When a Ga atom (neighbours O at 1.84, 1.85, 1.89 and 2.03 Å; nearest metal In at 3.02 Å; 1.76 Å from the defect) at an O vacancy (charge +1; the missing O was bonded to 2 Ga and 1 Zn; nearest metals Ga at 1.8 Å, Ga at 1.8 Å, Zn at 2.2 Å, Ga at 3.2 Å and In at 3.4 Å) in a-InGaZnO₄ at a low density of 5.24 g/cm³ is calculated with HSE06 on r2SCAN geometries (remark: not checked against measurements; a learned potential made the glass; this method's Ga and In couplings were 30 to 70% too small in two measured radicals; the isotropic part lacks core polarization; this form is never the stable one in HSE06), the isotropic ⁶⁹Ga hyperfine interaction A_iso is 526 MHz, the smallest-magnitude principal value of the ⁶⁹Ga hyperfine tensor is 497 MHz, the intermediate-magnitude principal value of the ⁶⁹Ga hyperfine tensor is 499 MHz and the principal ⁶⁹Ga HFCC (largest in magnitude) is 583 MHz.

When a Ga atom (neighbours O at 1.85, 1.89 and 1.90 Å; H at 1.66 Å; nearest metal Ga at 2.75 Å; 1.66 Å from the defect) at an O vacancy holding one H (charge 0; as H on metal; the missing O was bonded to 3 Ga; nearest metals Ga at 1.8 Å, Ga at 1.9 Å, Ga at 2.2 Å, Ga at 3.3 Å and In at 3.9 Å) in a-In-Ga-O (cation ratio In:Ga = 1:5) is calculated with LAK on r2SCAN geometries (remark: not checked against measurements; a learned potential made the glass; the structure isn't a minimum in HSE06; the isotropic part lacks core polarization; this form is never the stable one in HSE06), the isotropic ⁶⁹Ga hyperfine interaction A_iso is 197 MHz, the smallest-magnitude principal value of the ⁶⁹Ga hyperfine tensor is 180 MHz, the intermediate-magnitude principal value of the ⁶⁹Ga hyperfine tensor is 181 MHz and the principal ⁶⁹Ga HFCC (largest in magnitude) is 231 MHz.

When a Ga atom (neighbours O at 1.87, 1.90, 1.99 and 2.01 Å; nearest metal Ga at 2.75 Å; 2.1 Å from the defect) with the most spin in its sphere at interstitial H (charge 0; as a hydroxyl; nearest metals Ga at 2.1 Å, Ga at 2.5 Å, Ga at 2.6 Å, Ga at 3.0 Å and Ga at 3.0 Å) in amorphous Ga2O3 is calculated with HSE06 on r2SCAN geometries (remark: not checked against measurements; a learned potential made the glass; it may ionize in a larger cell; this method's Ga and In couplings were 30 to 70% too small in two measured radicals; the isotropic part lacks core polarization; this form is never the stable one in HSE06), the isotropic ⁶⁹Ga hyperfine interaction A_iso is 2688 MHz, the smallest-magnitude principal value of the ⁶⁹Ga hyperfine tensor is 2619 MHz, the intermediate-magnitude principal value of the ⁶⁹Ga hyperfine tensor is 2620 MHz and the principal ⁶⁹Ga HFCC (largest in magnitude) is 2825 MHz.

We ran DFT (r2SCAN) on a Ga atom (neighbours O at 1.91, 1.91, 1.95, 1.98 and 2.04 Å; H at 1.91 Å; nearest metal Ga at 2.79 Å; 1.91 Å from the defect) at interstitial H (charge 0; as H on metal; nearest metals Zn at 1.7 Å, Ga at 1.9 Å, Ga at 2.6 Å, Zn at 2.8 Å and Ga at 3.4 Å) in amorphous Ga-Zn oxide (Ga:Zn = 2:1) (remark: a learned potential made the glass; the structure isn't a minimum in HSE06; this method's Ga and In couplings were 30 to 70% too small in two measured radicals; the isotropic part lacks core polarization; this form is never the stable one in HSE06) and found that its isotropic ⁶⁹Ga hyperfine interaction A_iso is -132 MHz, its smallest-magnitude principal value of the ⁶⁹Ga hyperfine tensor is -113 MHz, its intermediate-magnitude principal value of the ⁶⁹Ga hyperfine tensor is -140 MHz and its principal ⁶⁹Ga HFCC (largest in magnitude) is -144 MHz.

We ran LAK on r2SCAN geometries on a Ga atom (neighbours O at 1.85, 1.87, 1.88 and 1.89 Å; nearest metal Ga at 2.89 Å; 3.44 Å from the defect) at an O vacancy (charge +1; the missing O was bonded to 3 Ga; nearest metals Ga at 1.8 Å, Ga at 1.9 Å, Ga at 2.5 Å, Zn at 3.1 Å and Ga at 3.4 Å) in amorphous Ga-Zn oxide (Ga:Zn = 5:1) (remark: not checked against measurements; a learned potential made the glass; the isotropic part lacks core polarization; this form is never the stable one in HSE06) and found that its isotropic ⁶⁹Ga hyperfine interaction A_iso is 92.0 MHz, its smallest-magnitude principal value of the ⁶⁹Ga hyperfine tensor is 89.0 MHz, its intermediate-magnitude principal value of the ⁶⁹Ga hyperfine tensor is 90.0 MHz and its principal ⁶⁹Ga HFCC (largest in magnitude) is 98.0 MHz.

When a Ga atom (neighbours O at 1.90, 1.94, 1.99 and 2.03 Å; nearest metal In at 3.03 Å; 1.85 Å from the defect) with the most spin in its sphere at an O vacancy (charge +1; the missing O was bonded to 2 Ga; nearest metals Ga at 1.9 Å, Ga at 2.4 Å, Zn at 2.7 Å, Ga at 2.9 Å and Zn at 3.0 Å) in a-In–Ga–Zn–O with cation ratio In:Ga:Zn = 1:4:1 is calculated with DFT (r2SCAN) (remark: not checked against measurements; a learned potential made the glass; this method's Ga and In couplings were 30 to 70% too small in two measured radicals; the isotropic part lacks core polarization; this form is never the stable one in HSE06), the isotropic ⁶⁹Ga hyperfine interaction A_iso is 2421 MHz, the smallest-magnitude principal value of the ⁶⁹Ga hyperfine tensor is 2362 MHz, the intermediate-magnitude principal value of the ⁶⁹Ga hyperfine tensor is 2364 MHz and the principal ⁶⁹Ga HFCC (largest in magnitude) is 2536 MHz.

We ran DFT (r2SCAN) on a Ga atom (neighbours O at 1.87, 1.94, 2.00, 2.00 and 2.03 Å; nearest metal Ga at 2.95 Å; 1.85 Å from the defect) at an O vacancy (charge +1; the missing O was bonded to 3 Ga; nearest metals Ga at 1.8 Å, Ga at 1.9 Å, Ga at 2.1 Å, Zn at 2.7 Å and Ga at 3.6 Å) in a-In–Ga–Zn–O with cation ratio In:Ga:Zn = 1:2:1 (remark: not checked against measurements; a learned potential made the glass; this method's Ga and In couplings were 30 to 70% too small in two measured radicals; the isotropic part lacks core polarization; this form is never the stable one in HSE06) and found that its isotropic ⁶⁹Ga hyperfine interaction A_iso is 44.8 MHz, its smallest-magnitude principal value of the ⁶⁹Ga hyperfine tensor is 32.9 MHz, its intermediate-magnitude principal value of the ⁶⁹Ga hyperfine tensor is 34.5 MHz and its principal ⁶⁹Ga HFCC (largest in magnitude) is 66.9 MHz.

When the metal with the most spin at an O vacancy holding one H (charge 0; with one electron trapped on metals) in a-Ga-Zn-O (cation ratio Ga:Zn = 1:1) is calculated with DFT (r2SCAN) (remark: not checked against measurements; a learned potential made the glass; this method's Ga and In couplings were 30 to 70% too small in two measured radicals; the isotropic part lacks core polarization; such forms are almost never the stable ones; some sites may ionize in a larger cell), the isotropic ⁶⁹Ga hyperfine coupling (mean over 16 sites where that is Ga) is 2036 MHz, the isotropic ⁶⁹Ga hyperfine coupling (lowest of 16 sites where that is Ga) is 636 MHz, the isotropic ⁶⁹Ga hyperfine coupling (highest of 16 sites where that is Ga) is 3629 MHz and the scatter (1σ) of the isotropic ⁶⁹Ga hyperfine coupling (over 16 sites where that is Ga) is 867 MHz.